## NdC4SeI in P-3m1
r²SCAN+rVV10 results
enthalpy of formation: -0.8 eV atom⁻¹

## UAl3C3 in P63/mmc
DFT-r2SCAN results
enthalpy of formation: -0.3 eV atom⁻¹

## cubic SrCaAl4 in F-43m
DFT-r2SCAN results
enthalpy of formation: -0.3 eV atom⁻¹

## orthorhombic TaRe5B2 in Amm2, spin polarization neglected
DFT-PBE results
enthalpy of formation: -0.3 eV atom⁻¹

## monoclinic Ta2Ni2SiP in P2_1/m
DFT-PBE results
enthalpy of formation: -0.7 eV atom⁻¹

## hexagonal Ge2Sb2Te5 in P-3m1
r²SCAN+rVV10 results
enthalpy of formation: -0.1 eV atom⁻¹
measured: formation enthalpy -96.16 kJ/mol (layered tetradymite-like, 298 K, silver-saturated, extrapolated from 455-505 K, EMF of galvanic cells)

## tetragonal LaAgAs2 in P4/nmm
DFT-PBEsol results
enthalpy of formation: -0.8 eV atom⁻¹

## UMn2Ge2 in I4/mmm
DFT-r2SCAN results
enthalpy of formation: -0.4 eV atom⁻¹

## rhombohedral KCa2Mg2As3 in R-3m
r²SCAN+rVV10 results
enthalpy of formation: -1.0 eV atom⁻¹

## monoclinic FeCl3 (iron trichloride) in Cm
r²SCAN+rVV10 results
enthalpy of formation: -1.1 eV atom⁻¹
measured: FeCl3 (R-3): formation enthalpy -399.49 kJ/mol (298.15 K)

## tetragonal LaThAs2S2 in P4mm
DFT-PBE results
enthalpy of formation: -1.6 eV atom⁻¹

## rhombohedral Hf2MnCo3 in R-3m
DFT-PBE results
enthalpy of formation: -0.3 eV atom⁻¹

## orthorhombic Cs2LiLaAs2 in Ibam
DFT-r2SCAN results
enthalpy of formation: -0.9 eV atom⁻¹

## tetragonal LiInO2 (lithium indate) in I4_1/amd
r²SCAN+rVV10 results
enthalpy of formation: -2.0 eV atom⁻¹

## Rb9Mn2Se4Cl5 in I4/mmm
r²SCAN+rVV10 results
enthalpy of formation: -1.7 eV atom⁻¹

## orthorhombic Fe3O4 (ferrosoferric oxide) in Imma
r²SCAN+U results
enthalpy of formation: -1.6 eV atom⁻¹
measured: Fe3O4 (spinel, Fd-3m): formation enthalpy -267 kcal/mol (298 K)